Compound & Space group & System & Theory & Remark & Result \\
\hline
Sr3CaO4 & Cmmm & interstitial O & r²SCAN with HSE06 band edges & - & transition level (0/-2) above E$_{v}$ 2.97 eV; transition level (0/-2) below E$_{c}$ 1.84 eV \\
CaCrO4 & I41/amd & interstitial Ca & HSE06 & further charges may be stable & double donor level (+2/+1) above E$_{v}$ 2.50 eV; double donor level (+2/+1) below E$_{c}$ 1.19 eV; donor level (+1/0) above E$_{v}$ 2.60 eV; donor level (+1/0) below E$_{c}$ 1.10 eV \\
ZnAlAsS & R3m & Mg$_{Al}$ center & r²SCAN with HSE06 band edges & - & acceptor level (0/-1) above E$_{v}$ 0.17 eV; acceptor level (0/-1) below E$_{c}$ 2.10 eV \\
BeAl$_{2}$SiN$_{4}$ & I$\bar{4}$2m & Mg$_{Al}$ center & HSE06 & further charges may be stable & acceptor level (0/-1) above E$_{v}$ 0.94 eV; acceptor level (0/-1) below E$_{c}$ 3.75 eV \\
wurtzite BeSe & - & V$_{Se}$ center & r²SCAN with HSE06 band edges & further charges may be stable & double donor level (+2/+1) above E$_{v}$ 1.66 eV; double donor level (+2/+1) below E$_{c}$ 2.47 eV; donor level (+1/0) above E$_{v}$ 1.71 eV; donor level (+1/0) below E$_{c}$ 2.41 eV; transition level (0/-2) above E$_{v}$ 3.31 eV; transition level (0/-2) below E$_{c}$ 0.81 eV \\
CdBeSe$_{2}$ & Pna2$_{1}$ & Al$_{Be}$ center & DD-RSH-CAM & further charges may be stable & transition level (+1/-1) above E$_{v}$ 3.22 eV; transition level (+1/-1) below E$_{c}$ 0.08 eV \\
MgAs$_{4}$ & P4$_{1}$2$_{1}$2 & Ge$_{As}$ center, Wyckoff 8b, (x, y, z) = (0.07, 0.68, 0.8) & DD-RSH-CAM & - & acceptor level (0/-1) above E$_{v}$ 0.07 eV; acceptor level (0/-1) below E$_{c}$ 1.40 eV \\
Al$_{2}$SiTe & I$\bar{4}$2d & Mg$_{Al}$ center & HSE06 & further charges may be stable & acceptor level (0/-1) above E$_{v}$ 0.52 eV; acceptor level (0/-1) below E$_{c}$ 1.07 eV \\
As$_{2}$SO$_{6}$ & P2$_{1}$2$_{1}$2 & Se$_{As}$ center & HSE06 & - & donor level (+1/0) above E$_{v}$ 2.65 eV; donor level (+1/0) below E$_{c}$ 3.15 eV; acceptor level (0/-1) above E$_{v}$ 2.72 eV; acceptor level (0/-1) below E$_{c}$ 3.07 eV; transition level (-1/-3) above E$_{v}$ 3.76 eV; transition level (-1/-3) below E$_{c}$ 2.04 eV \\
ZnTe & F-43m & interstitial Te & HSE06 & - & donor level (+1/0) above E$_{v}$ 0.35 eV; donor level (+1/0) below E$_{c}$ 1.97 eV \\
Hg$_{2}$ZnTe$_{3}$ & Cc & V$_{Te}$ center, on the 4a site, fractional coordinates 0.14, 0.08, 0.38 & DD-RSH-CAM & - & transition level (+2/0) above E$_{v}$ 0.45 eV; transition level (+2/0) below E$_{c}$ 0.43 eV \\
ordered MgBr$_{0.5}$Cl$_{1.5}$ & R$\bar{3}$m & V$_{Cl}$ center & DD-RSH-CAM & further charges may be stable & donor level (+1/0) above E$_{v}$ 5.82 eV; donor level (+1/0) below E$_{c}$ 2.60 eV; acceptor level (0/-1) above E$_{v}$ 6.17 eV; acceptor level (0/-1) below E$_{c}$ 2.24 eV \\